compound; symmetry; system; theory; remark; result
reaction Hf(CH3O)(MeCp)2(CH3)(NH2)* + H* → Hf(CH3O)(MeCp)2(NH2)* + CH4* on Hf/N-terminated HfN(100); -; -; r²SCAN+rVV10//rev-vdW-DF2; "the same calculation in rev-vdW-DF2 missed its lab check; a lower path, on which other bonds change too, may exist; further bonds break past the saddle"; transition-state energy relative to the separately adsorbed reactants 2.21 eV
single NH3 molecule on freestanding single-layer 1H-MoS2 with a V_MoS6 vacancy complex (one Mo and all six neighbouring S removed); -; -; RPBE-D3(0) on r²SCAN+rVV10 geometries; "r2SCAN+rVV10 missed its lab check on the few such cases measured; the empty opening is metastable; one such state, which may not be the lowest"; E(chemisorbed) − E(free gas) -1.14 eV
4H-silicon carbide; -; N-O pair (N_C–O_C), 4H polytype, charge -1, C1 symmetry, local vibrational mode: the 2nd highest of 2, in a phonon gap; DFT-r2SCAN; -; "kinetic energy fraction of the mode localized on a Si neighbor at 1.66 Å from the defect O 0.14; fractional contribution of the defect's oxygen atom to the kinetic energy of the mode 0.13; fractional contribution to the mode kinetic energy from a C atom in the neighbourhood of the defect 0.12; kinetic energy fraction of the mode localized on a Si neighbor at 1.65 Å from the defect O 0.11; kinetic energy fraction of the mode localized on a Si neighbor at 1.79 Å from the defect N 0.04; fractional contribution of the defect's nitrogen atom to the kinetic energy of the mode 0.04"
exchange reaction SiH2I2(g) + In(CH3)3(g) → SiHI2CH3(g) + InH(CH3)2(g); -; -; r²SCAN-D4//ωB97X-D3(BJ); "not checked against measurements; part of the path wasn't followed, so the barrier may be higher"; enthalpy barrier at 298 K for the singlet channel relative to the free reactants 63.7 kJ mol⁻¹
Zr at the fcc Rh Σ9 (221)[1-10] symmetric tilt GB; -; one solute atom per 0.87 nm²; DFT-PBEsol; the same calculation in r2SCAN missed its lab check; E_seg at the most favorable segregation site, relative to a substitutional site in bulk Rh (negative if bound) -0.47 eV
cubic C (carbon); Fd-3m; Be-S pair (Be_C–S_C), charge -1, spin 1/2, about Cs symmetry, nucleus: C with 3 C at 1.51 to 1.55 Å and 1 S at 1.70 Å, 1.7 Å from the atom with the most spin, mean of 2 alike; r²SCAN on HSE06 geometries; -; Voronoi atomic spin population ρ 0.046 electrons
amorphous InGaZnO4 with a surface OH density of 6.9 nm⁻²; -; reaction OH* + AcOH → OAc* + H2O (surface group's replacement), 1.16 nm² cell; r²SCAN+rVV10; "not checked against measurements; one patch of a glass that a learned potential made"; "energy change on reactant adsorption (adsorbed minus separated) -1.42 eV; energy of reaction ΔEr (reactants and products both separated) -0.57 eV; reaction energy at the best site found, after byproduct desorption and relative to the separated reactants -0.64 eV; pre-desorption reaction energy E_rxn (vs. separated reactants) -1.41 eV; desorption energy of the gaseous byproduct 0.84 eV"
a Ga vacancy near the interface of Al2O3 on As-terminated In0.5Ga0.5As(001); -; 8.3 Å into the In0.5Ga0.5As from interface 1, the upper As-terminated (001) face of In0.5Ga0.5As against Al2O3, at a site bonded to 4 As; TASK; "one site in one model; the defect moves or rebonds away from this site; not converged with the cell's size; the same calculation in HSE06 missed its lab check"; ε(+1/-3) − E_VBM, In0.5Ga0.5As 0.45 eV
hexagonal La2O3; P-3m1; Sr on La's site next to interstitial H, charge -1, spin 1/2, about Cs symmetry, nucleus: O with 3 La at 2.32 to 2.41 Å, 1 Sr at 2.44 Å and 1 H at 2.47 Å, 2.47 Å from the atom with the most spin, mean of 2 alike; DFT-HSE06; this charge is never the stable one; "isotropic ¹⁷O hyperfine constant A_iso -13.2 MHz; A_dip(¹⁷O) (A∥ = A_iso + 2A_dip) -10.5 MHz; eQV_zz/h at the ¹⁷O nucleus 0.55 MHz; nuclear quadrupole coupling asymmetry η 0.87; Voronoi atomic spin population ρ 0.059 electrons; s-projected spin magnetization within the atom's PAW sphere 0.002 electrons"
hexagonal Al-Ir compound Al3Ir; P6_3/mmc; unsupported (0001) film with a thickness of 3.1 nm, made, 24 atomic layers, both faces Al-terminated and cut 1.32 Å above the next Al/Ir layer; DFT-r2SCAN; "this method missed its lab check on elements' work functions; magnetic here, unlike the bulk, perhaps spuriously"; WF 3.86 eV
single sodium adatom on a bare InP(110) surface; -; -; transition-state theory on HSE06//r²SCAN+rVV10 with r²SCAN+rVV10's prefactor; the same calculation in r2SCAN+rVV10 missed its lab check on barriers; "hopping rate per path in the second easiest direction at 25 °C 230 s⁻¹; hopping rate per path in the second easiest direction at 100 °C 25000 s⁻¹; hopping rate per path in the second easiest direction at 250 °C 5.3e+06 s⁻¹; hopping rate per path in the second easiest direction at 400 °C 1e+08 s⁻¹"
zincblende SiGe; -; Si-site Cu (Cu_Si), an ordered alloy, net spin 1 μB at charge -2 and 0 μB at charge -3; HISS; -; "mass-weighted structural difference ΔQ = (Σ mi ΔR_i²)^½ between charge states -2 and -3 2.11 amu^½ Å; largest atomic displacement between the -2 and -3 charge states 0.09 Å"